Calculated properties

- FeCuAsI (P21/c): r2SCAN+rVV10 FM stabilisation energy against the most favourable competing order -117 meV per magnetic atom
- monoclinic Fe12O30PV5 (#5): r2SCAN+U FM stabilisation energy against the most favourable competing order -69 meV per magnetic atom
- rhombohedral Mn2Pd3S6 (#166): r2SCAN meta-GGA FM stabilisation energy against the most favourable competing order 127 meV per magnetic atom
- triclinic C4CaFe2O12 (#2): r2SCAN+U FM stabilisation energy against the most favourable competing order -11 meV per magnetic atom
- Hg2O7Ru2 pyrochlore: r2SCAN+rVV10 FM stabilisation energy against the most favourable competing order -121 meV per magnetic atom
- BiMnO2F (Cm): r2SCAN+rVV10 FM stabilisation energy against the most favourable competing order -56 meV per magnetic atom
- monoclinic La2NiSrTe5 (#11): r2SCAN meta-GGA FM stabilisation energy against the most favourable competing order 46 meV per magnetic atom
- orthorhombic FeIr2Mn3 (#38): r2SCAN meta-GGA (remark: the magnetic order is undecided) FM stabilisation energy against the most favourable competing order -300 meV per magnetic atom
- monoclinic Al2Co2S5 (#6): r2SCAN+rVV10 FM stabilisation energy against the most favourable competing order -180 meV per magnetic atom
- orthorhombic BCrMnO4 (#62): r2SCAN+U (remark: the magnetic order is undecided) FM stabilisation energy against the most favourable competing order -46 meV per magnetic atom
- Y2VMnC3 (C2/m): r2SCAN meta-GGA FM stabilisation energy against the most favourable competing order -112 meV per magnetic atom
- hexagonal iron(II) telluride (FeTe) (#194): r2SCAN meta-GGA FM stabilisation energy against the most favourable competing order -75.3 meV per magnetic atom